Computed values

| formula | system | theory | remark | result |
|---|---|---|---|---|
| a-InGaO (In:Ga = 1:2) | Ga atom (bonded to 5 O; 2.66 Å from the defect) at interstitial H (charge +1; as a hydroxyl; nearest metals Ga at 2.3 Å, Ga at 2.7 Å, In at 2.7 Å, Ga at 2.8 Å and Ga at 2.9 Å) | r²SCAN | such values missed their lab check; a learned potential made the glass; includes a lasting rearrangement of the glass | NQCC C_Q for Ga-71 25.8 MHz; EFG asymmetry parameter η 0.39 |
| am-Ga2O3 | Ga atom (with a share of the trapped electrons; neighbours O at 1.91, 2.03, 2.05 and 2.19 Å; nearest metal Ga at 2.51 Å; 1.6 Å from the defect) at an O vacancy (charge 0; the missing O was bonded to 3 Ga; nearest metals Ga at 1.6 Å, Ga at 1.6 Å, Ga at 2.7 Å, Ga at 3.1 Å and Ga at 3.6 Å) | LAK on r2SCAN geometries | such values missed their lab check; a learned potential made the glass | NQCC C_Q for Ga-71 -30.5 MHz; EFG asymmetry parameter η 0.32 |
| a-GaZnO (Ga:Zn = 1:5) | Ga atom (bonded to 4 O; 3.83 Å from the defect) at interstitial H (charge +1; as a hydroxyl; nearest metals Zn at 2.4 Å, Zn at 2.5 Å, Zn at 2.6 Å, Zn at 2.8 Å and Zn at 2.8 Å) | HSE06 on r2SCAN geometries | such values missed their lab check; a learned potential made the glass; the sign means little, as η is near 1 | NQCC C_Q for Ga-71 -18.0 MHz |
| a-GaZnO (Ga:Zn = 5:1) | Ga atom (bonded to 5 O at 1.88 to 2.05 Å), defect-free, melt-quenched sample 7 | r2SCAN with semicore states | such values missed their lab check; a learned potential made the glass | NQCC C_Q for Ga-71 20.7 MHz |
| a-InGaO (In:Ga = 1:5) | Ga atom (bonded to 4 O; 2.52 Å from the defect) at an O vacancy holding two H (charge +2; as one H on metal and a hydroxyl; the missing O was bonded to 3 Ga; nearest metals Ga at 1.8 Å, Ga at 2.1 Å, Ga at 2.1 Å, Ga at 3.1 Å and Ga at 3.6 Å) | LAK on r2SCAN geometries | such values missed their lab check; a learned potential made the glass | NQCC C_Q for Ga-71 -31.8 MHz |
| a-InGaO (In:Ga = 1:1) | Ga atom (bonded to 4 O; 2.96 Å from the defect) at interstitial H (charge -1; as H on metal; nearest metals In at 1.8 Å, Ga at 2.9 Å, Ga at 3.0 Å, Ga at 3.2 Å and Ga at 3.3 Å) | HSE06 on r2SCAN geometries | such values missed their lab check; a learned potential made the glass; usually not the lowest form at this charge | NQCC C_Q for Ga-71 17.7 MHz |
| amorphous InGaZnO4 (cooled at 3 K/ps) | Ga atom (bonded to 4 O; 3.54 Å from the defect) at an O vacancy holding one H (charge +1; as H on metal; the missing O was bonded to 1 In, 1 Ga and 1 Zn; nearest metals Ga at 1.9 Å, Zn at 1.9 Å, In at 2.2 Å, Ga at 3.5 Å and Ga at 3.5 Å) | r²SCAN | such values missed their lab check; a learned potential made the glass | NQCC C_Q for Ga-71 14.4 MHz; EFG asymmetry parameter η 0.26 |
| amorphous In-Ga-Zn oxide (In:Ga:Zn = 1:2:1) | Ga atom (bonded to 4 O; 3.07 Å from the defect) at an O vacancy holding one H (charge -1; as H on metal; the missing O was bonded to 1 In, 1 Ga and 1 Zn; nearest metals In at 1.6 Å, Zn at 1.9 Å, Ga at 2.1 Å, Ga at 3.1 Å and Ga at 3.3 Å) | HSE06 on r2SCAN geometries | such values missed their lab check; a learned potential made the glass; it may ionize in a larger cell; metals trap two of the electrons, and in HSE06 such forms are almost never as stable as charge +1; includes a lasting rearrangement of the glass; the sign means little, as η is near 1 | NQCC C_Q for Ga-71 -20.9 MHz |